First-principles data

Compound, Space group, System, Theory, Remark, Result
HfNbNiSi4Zr, P1, 2 + 2 superlattice, DFT-PBE, -, calculated density 7.021 g/cm³; mean nearest-neighbour (NN) spacing 2.479 Å; lattice parameter a 5.142 Å; unit-cell parameter b 6.615 Å; unit-cell edge length c 7.518 Å; average distance from Hf to its 8 nearest neighbors 2.810 Å
HfScN2, P4/nmm, 2 + 2 superlattice, SevenNet-l3i5 (machine-learned potential), -, K_0 231 GPa
Ga2Al2As3Sb, C2, -, PET-MAD-S 1.6 (machine-learned potential), -, formation enthalpy -0.44 eV atom⁻¹
BCo2FeSn, P4/mmm, -, DFT (r2SCAN), doubtful: it includes the strain energy of another functional's geometry, formation enthalpy 0.08 eV atom⁻¹
ScY2GaN4, R-3m, -, r2SCAN+D3(BJ)-ATM, doubtful: it includes the strain energy of another functional's geometry, formation enthalpy -1.55 eV atom⁻¹
Pb4GeCSn2, P-4m2, 2 + 2 superlattice, PET-OMAD-S (machine-learned potential), doubtful: it relaxed to a cell whose proportions differ from the given one's by over 8%, formation enthalpy 0.66 eV atom⁻¹
CuNiMnIn, P4/mmm, 2 + 2 superlattice, PET-OMat-S (machine-learned potential), -, volume per atom 14.3 Å3/atom
Sb2SeTe2, -, "2D sheet, two layers, parallel, Te over Se", PBEsol+D3(BJ), -, theoretical direct band gap 0.426 eV
bismuth telluride, -, "2D sheet, two layers, turned 180°, Te over Bi", hybrid DFT (HSE06), -, ionization potential 5.23 eV
As4In6NP, Pmm2, 1 + 1 superlattice, SevenNet-l3i5 (machine-learned potential), -, K_0 52 GPa
niobium diselenide, -, "2D sheet, two layers, turned 180°, Se over a hollow", PBE+D3(BJ), -, theoretical band gap 0.00 eV
GeO4PbZn2, P4mm, 2 + 2 superlattice, HSE06@PBE, -, theoretical band gap 2.44 eV